Computed values

Within RPBE on r2SCAN geometries, Rh on Ti's site in RuTi (Pm-3m) (rich limits set by the pure elements or spontaneous vacancies, ignoring other compounds) (remark: not checked against measurements) is found to have a Rh impurity formation energy in the Ru-rich limit, referenced to bulk Rh of 0.91 eV and a Rh impurity formation energy in the Ti-rich limit, referenced to bulk Rh of 2.39 eV.